Simulation summary

crystal	space group	system	experimental value	theory	remark	result
NaGaTe₂	I4/mcm	-	-	PET-MAD-S 1.6 (machine-learned potential)	-	average volume per atom 29.0 Å3/atom
C18H10Te4	P-1	at 1.5 GPa	-	r²SCAN+D4	-	average volume per atom 11.9 Å3/atom
BeZnSeTe	Pmm2	-	-	PBEsol	-	total (electronic + ionic) dielectric constant 9.9
Ag₂PbSnO₄	P6̄m2	at 6 GPa	-	r2SCAN	-	dilatation ΔV/V -5.474 %
C₃H₆N₆O₅	P2₁/c	at 6 GPa	-	MACE-MPA-0+D3(BJ) (machine-learned potential)	without LO-TO splitting	highest optical phonon frequency at Γ 3461 cm-1
Zr₂TiCo₃Cu₆	Cmcm	-	-	SevenNet-l3i5 (machine-learned potential)	-	average volume per atom 13.4 Å3/atom
ScGaNb2O8	P-1	+3% biaxial strain in the (010) plane	-	r²SCAN0	-	calculated minimum direct band gap 5.682 eV
SrB2S4	I4/m	-	-	HSE06	-	calculated minimum direct band gap 3.869 eV; hole effective mass mh* harmonically averaged over directions 0.941 m0; E − E(R3̄) 35.30 meV atom⁻¹
Ba₃SnS₄	Pmm2	-	-	SevenNet-0 (machine-learned potential)	without LO-TO splitting	highest optical phonon frequency at Γ 215 cm-1
YPt₂B₂C	I4/mmm	-2% uniaxial strain along [001]	unstrained YPt2B2C (LuNi2B2C type, I4/mmm): band gap = 0 eV (a metal, no gap)	mBEEF	-	calculated band gap 0.00 eV
C₅FeO₅	C2/c	at 6 GPa	-	r²SCAN+rVV10	-	me* 3.29 m0
Ba₂MnP₂O₈	C2/m	+1.6% biaxial strain in the (001) plane	-	PBEsol+DMFT	-	calculated band gap 4.83 eV
NaInSe₂	I4̄2d	on the lattice of NaInS2	-	HSE06	-	calculated band gap 2.76 eV
SiO₂	P6₃22	-	SiO2 (phase not stated): band gap = 9.0 eV (indirect)	HSE06	-	calculated band gap 7.32 eV
BaWP₃	C2/m	-	-	r2SCAN	-	average volume per atom 25.7 Å3/atom
FeIr₄Cd₃	P4/mmm	-	-	HSE06	-	transverse wave speed cT in a polycrystalline solid 2.184 km/s; Debye temperature derived from elastic moduli 291.1 K
LiBi₂NbO₆	R3	-	-	BEEF-vdW	-	average volume per atom 14.3 Å3/atom
Hf₂Ti₂Mn₃Ir	Pmmm	+0.8% biaxial strain in the (100) plane	-	PBEsol	-	calculated band gap 0.00 eV
Hg2Zn3Se4Te	Imm2	-	-	r2SCAN	doubtful: the gap is so narrow that the bands may be inverted	hole effective mass mh* harmonically averaged over directions 0.091 m0
Mn₂Mg₅Ga	Pbam	-	-	PBEsol+DMFT	-	calculated band gap 0.00 eV
ordered Cd₀.₅Zn₀.₅S₀.₂₅Te₀.₇₅	R3m	-	-	r2SCAN	-	G_VRH 16.94 GPa; modulus of elasticity (Hill average) 45.33 GPa; C11 67.51 GPa; C12 34.90 GPa; C13 31.38 GPa
Ba₂Mn₃Sb₂O₂	I4/mmm	-	-	PET-OMat-S (machine-learned potential)	doubtful: it relaxed to a cell whose proportions differ from the given one's by over 8%	G_VRH 30.78 GPa; modulus of elasticity (Hill average) 76.55 GPa; C11 92.38 GPa; C12 46.49 GPa; C13 31.15 GPa; C33 61.17 GPa
Na4SeO5	I4	-	-	mBJ	-	me* 1.09 m0
Mn₂Fe₃Ga₄	P3̄m1	at 12 GPa	-	PBEsol	-	DOS within ~0.2 eV of EF 0.848 states/eV per atom; degree of spin polarisation around EF -18.51 %; maximum local spin moment 1.829 μ_B